First-principles data

Within HSE06, hexagonal Sc₃O (P6₃/mcm, #193) (remark: doubtful: it includes the strain energy of another functional's geometry) is found to have a heat of formation of -1.53 eV atom⁻¹.

Within PBEsol, rhombohedral AlZn₂Ca (R3̄m, #166) is found to have a heat of formation of -0.19 eV atom⁻¹.